[RPBE//r²SCAN+rVV10] otherwise bare amorphous HfO₂ slab carrying 10.0 adsorbed HCl per nm², removal of one surface atom as HfCl4(g), surface unit cell of 1.20 nm² (remark: not checked against measurements; a rebuilt layer, which a real surface needn't reach; an upper bound; one patch of a glass that a learned potential made): energy of removal at the most favourable site found, using surface ligands where any are needed = -0.02 eV
[RPBE//r²SCAN+rVV10] wurtzite ZnO(0001), hydroxylated (5.6 bridging OH nm⁻²), after HF uptake of 1.8 nm⁻², removal of one surface atom as ZnF2(g), surface unit cell of 1.08 nm² (remark: not checked against measurements; a rebuilt layer, which a real surface needn't reach; an upper bound; the polar slab has an unscreened field): energy of removal at the most favourable site found, using surface ligands where any are needed = 3.08 eV
[RPBE//r²SCAN+rVV10] rearranged form of fluorinated β-Ga2O3(010), with terminal F and bridging F, after replacing 0.7 O per nm² by 2 F each, removal of one surface atom as GaF3(g), surface unit cell of 1.37 nm² (remark: not checked against measurements; an upper bound): energy of removal at the most favourable site found, using surface ligands where any are needed = 1.71 eV
[rev-vdW-DF2//r²SCAN+rVV10] Si0.5Ge0.5(100)-(2×1), with one Cl on each dimer atom, after replacing 6.5 Cl per nm² by F, removal of one surface atom as SiF3(g), 1.23 nm² cell (remark: not checked against measurements; a rebuilt layer, which a real surface needn't reach; an upper bound; one random arrangement of the alloy): energy of removal at the most favourable site found, using surface ligands where any are needed = 2.90 eV
[rev-vdW-DF2//r²SCAN+rVV10] clean W(110) surface after uptake of 7.1 Cl atoms/nm², removal of one surface atom as WCl4(g), surface unit cell of 0.85 nm² (remark: not checked against measurements; an upper bound): energy of removal at the most favourable site found, using surface ligands where any are needed = 9.04 eV
[r²SCAN+rVV10] clean Mo(100) surface after uptake of 1.3 Cl atoms/nm², removal of one surface atom as Mo(g), surface unit cell of 0.79 nm² (remark: not checked against measurements; a rebuilt layer, which a real surface needn't reach; an upper bound; r2SCAN+rVV10's magnetism here may be an artefact): energy of removal at the most favourable site found, using surface ligands where any are needed = 6.37 eV
[rev-vdW-DF2//r²SCAN+rVV10] initially bare Ni(100), after adsorbing 4.2 H per nm², removal of one surface atom as Ni(g), 0.96 nm² cell (remark: not checked against measurements; a rebuilt layer, which a real surface needn't reach; an upper bound; its electronic state is in doubt): energy of removal at the most favourable site found, using surface ligands where any are needed = 5.75 eV
[RPBE//r²SCAN+rVV10] clean Cu(110) surface after uptake of 11.2 Br atoms/nm², removal of one surface atom as CuBr(g), surface unit cell of 0.72 nm² (remark: not checked against measurements; a rebuilt layer, which a real surface needn't reach; an upper bound): energy of removal at the most favourable site found, using surface ligands where any are needed = 1.87 eV
[HSE06//r²SCAN+rVV10] initially clean MgO(100) with 8.5 nm⁻² of O replaced, each by 2 F, removal of one surface atom as MgF2(g), surface unit cell of 1.41 nm² (remark: not checked against measurements; a rebuilt layer, which a real surface needn't reach; an upper bound): energy of removal at the most favourable site found, using surface ligands where any are needed = 4.35 eV
[HSE06//r²SCAN+rVV10] initially bare GaN(10-10), after adsorbing 4.1 HF per nm², removal of one surface atom as GaF3(g), 0.99 nm² cell (remark: not checked against measurements; an upper bound): energy of removal at the most favourable site found, using surface ligands where any are needed = 6.38 eV
[HSE06//r²SCAN+rVV10] monolayer H-terminated Si(111) (one H per top Si atom) after uptake of a further 1.7 H atoms per nm², removal of one surface atom as SiH2(g), surface unit cell of 1.15 nm² (remark: not checked against measurements; a rebuilt layer, which a real surface needn't reach; an upper bound): energy of removal at the most favourable site found, using surface ligands where any are needed = 4.50 eV
[rev-vdW-DF2//r²SCAN+rVV10] Ru(0001), with a quarter layer of O in hcp hollows (2×2), after adsorbing 7.9 Cl per nm², removal of one surface atom as RuO2Cl2(g), 1.01 nm² cell (remark: not checked against measurements; an upper bound): energy of removal at the most favourable site found, using surface ligands where any are needed = 6.05 eV
[rev-vdW-DF2//r²SCAN+rVV10] clean Rh(111), removal of one surface atom as Rh(g), surface unit cell of 0.75 nm² (remark: not checked against measurements; an upper bound; its electronic state is in doubt; r2SCAN+rVV10's magnetism here may be an artefact): energy of removal at the most favourable site found, using surface ligands where any are needed = 7.41 eV
[RPBE//r²SCAN+rVV10] initially bare diamond(100), with symmetric dimers (2×1), after adsorbing 1.0 O per nm², removal of one surface atom as CO(g), 1.01 nm² cell (remark: not checked against measurements; an upper bound; its electronic state is in doubt; r2SCAN+rVV10's magnetism here may be an artefact): energy of removal at the most favourable site found, using surface ligands where any are needed = 3.35 eV
[rev-vdW-DF2//r²SCAN+rVV10] β-Si3N4(0001) with 6.0 F and 6.0 NH per nm², after adsorbing 4.0 HF per nm², removal of one surface atom as NH3(g), 1.50 nm² cell (remark: not checked against measurements; a rebuilt layer, which a real surface needn't reach; an upper bound): energy of removal at the most favourable site found, using surface ligands where any are needed = 1.12 eV
[rev-vdW-DF2//r²SCAN+rVV10] clean Al(110) surface after uptake of 6.7 H atoms/nm², removal of one surface atom as AlH3(g), surface unit cell of 0.90 nm² (remark: not checked against measurements; a rebuilt layer, which a real surface needn't reach; an upper bound): energy of removal at the most favourable site found, using surface ligands where any are needed = 1.62 eV
[RPBE//r²SCAN+rVV10] AlN(10-10), with one NH2 on each top Al and one H on each top N, after adsorbing 2.2 HF per nm², removal of one surface atom as NH3(g), surface unit cell of 0.93 nm² (remark: not checked against measurements; an upper bound): energy of removal at the most favourable site found, using surface ligands where any are needed = 1.95 eV
[r²SCAN+rVV10] clean InP(110) surface after uptake of 12.2 Cl atoms/nm², removal of one surface atom as InCl3(g), surface unit cell of 1.47 nm² (remark: not checked against measurements; a rebuilt layer, which a real surface needn't reach; an upper bound): energy of removal at the most favourable site found, using surface ligands where any are needed = 1.88 eV
[r²SCAN+rVV10] clean RuAl(110) surface after uptake of 16.0 F atoms/nm², removal of one surface atom as RuF5(g), surface unit cell of 1.00 nm² (remark: not checked against measurements; a rebuilt layer, which a real surface needn't reach; an upper bound; r2SCAN+rVV10's magnetism here may be an artefact): energy of removal at the most favourable site found, using surface ligands where any are needed = 12.09 eV
[RPBE//r²SCAN+rVV10] initially clean m-ZrO₂(-111) after O → 2 F exchange at 6.8 O sites per nm², removal of one surface atom as ZrF4(g), surface unit cell of 1.33 nm² (remark: not checked against measurements; an upper bound): energy of removal at the most favourable site found, using surface ligands where any are needed = 0.45 eV
[r²SCAN+rVV10] clean TiN(100) surface after uptake of 5.6 H atoms/nm², removal of one surface atom as NH3(g), surface unit cell of 0.71 nm² (remark: not checked against measurements; a rebuilt layer, which a real surface needn't reach; an upper bound): energy of removal at the most favourable site found, using surface ligands where any are needed = 1.10 eV
[r²SCAN+rVV10] initially bare Ge(100), with buckled dimers (p(2×2)), after adsorbing 12.5 H per nm², removal of one surface atom as GeH2(g), 1.28 nm² cell (remark: not checked against measurements; a rebuilt layer, which a real surface needn't reach; an upper bound): energy of removal at the most favourable site found, using surface ligands where any are needed = 2.30 eV
[RPBE//r²SCAN+rVV10] initially bare (110)-oriented rutile SnO₂ after replacement of 7.0 × 10¹⁴ O atoms/cm² with 2 Cl per atom removed, removal of one surface atom as SnCl4(g), surface unit cell of 1.29 nm² (remark: not checked against measurements; a rebuilt layer, which a real surface needn't reach; an upper bound; sensitive to the slab's thickness): energy of removal at the most favourable site found, using surface ligands where any are needed = -1.14 eV
[HSE06//r²SCAN+rVV10] a-SiO₂ (free OH termination) + 5.5 HF(ads)/nm² in a rearranged geometry, removal of one surface atom as H2O(g), surface unit cell of 1.45 nm² (remark: not checked against measurements; a rebuilt layer, which a real surface needn't reach; an upper bound; one patch of a glass that a learned potential made): energy of removal at the most favourable site found, using surface ligands where any are needed = 0.22 eV
[rev-vdW-DF2//r²SCAN+rVV10] initially bare Ir(100), after adsorbing 27.2 H per nm², removal of one surface atom as Ir(g), 1.18 nm² cell (remark: not checked against measurements; an upper bound): energy of removal at the most favourable site found, using surface ligands where any are needed = 8.70 eV
[r²SCAN+rVV10] 4H-SiC(0001) slab with each top Si singly terminated by OH, after one-for-one replacement of OH with Cl to a coverage of 6.1 Cl/nm², removal of one surface atom as SiCl(g), surface unit cell of 0.98 nm² (remark: not checked against measurements; an upper bound; on the hexagonally stacked one of this polytype's two terraces; the starting surface has a lower form): energy of removal at the most favourable site found, using surface ligands where any are needed = 8.86 eV
[RPBE//r²SCAN+rVV10] HF-adsorbed GaAs(110) (surface density 6.7 HF nm⁻², no preadsorbed species), removal of one surface atom as GaF3(g), surface unit cell of 1.35 nm² (remark: not checked against measurements; an upper bound): energy of removal at the most favourable site found, using surface ligands where any are needed = 1.79 eV
[RPBE//r²SCAN+rVV10] HBr-modified α-Al₂O₃(0001) (5.1 molecules/nm² adsorbed on the bare surface), removal of one surface atom as AlBr3(g), surface unit cell of 1.37 nm² (remark: not checked against measurements; an upper bound): energy of removal at the most favourable site found, using surface ligands where any are needed = 4.77 eV
[r²SCAN+rVV10] otherwise bare amorphous InGaZnO₄ slab carrying 7.7 adsorbed HCl per nm², removal of one surface atom as InCl3(g), surface unit cell of 1.16 nm² (remark: not checked against measurements; a rebuilt layer, which a real surface needn't reach; an upper bound; one patch of a glass that a learned potential made): energy of removal at the most favourable site found, using surface ligands where any are needed = 2.95 eV
[r²SCAN+rVV10] clean Pt(111) surface after uptake of 15.0 Br atoms/nm², removal of one surface atom as PtBr4(g), surface unit cell of 0.80 nm² (remark: not checked against measurements; a rebuilt layer, which a real surface needn't reach; an upper bound): energy of removal at the most favourable site found, using surface ligands where any are needed = 3.20 eV
[r²SCAN+rVV10] clean Au(100) surface after uptake of 11.9 Br atoms/nm², removal of one surface atom as AuBr(g), surface unit cell of 1.34 nm² (remark: not checked against measurements; a rebuilt layer, which a real surface needn't reach; an upper bound): energy of removal at the most favourable site found, using surface ligands where any are needed = 2.49 eV